* Co$_4$Ni$_3$ (space group I4/mmm): PET-OMat-S (machine-learned potential) Hill shear modulus 96.43 GPa, Hill-averaged Young's modulus 245.1 GPa, C11 341.9 GPa, C12 58.58 GPa, C13 138.2 GPa, C33 251.8 GPa
* YAl$_2$N$_3$ (space group Amm2): r2SCAN CBM effective mass 0.23 m_0
* Ga$_4$N$_2$PAs (space group Cm): r2SCAN volume 16.2 Å³/atom
* HfTiSe$_4$ (space group Cm): rVV10 D(E) averaged from about 0.4 eV below to about 0.4 eV above E$_F$ 0.266 states/eV per atom, ΔE relative to the C2/m configuration -0.172 meV atom⁻¹